Computed values

RPBE run on Mo replacing W at the (112)[1-10] STGB in C11b WSi2, one solute atom per 0.82 nm² (remark: not checked against measurements) finished: energy of the solute at its most stable segregation site minus that on a substitutional site in bulk WSi2 = -0.01 eV